DFT results

formula & system & method & remark & absolute IR intensity A per cell (E-field perpendicular to the surface) [km/mol] \\
\hline
α-cristobalite SiO$_2$(101) surface with 4.9 single silanol groups per nm² & band of the bend of OH bonded to Si (mixed with the Si-O stretch of OH bonded to Si; motion of the slab's own bonds; the higher in wavenumber of 2 such; one mode per cell) at the reacting site after the step O-H* + MoOCl4 → O-MoOCl3* + HCl, 1.6 nm² supercell & PBEsol & not checked against measurements; the product may have lower forms & 120 \\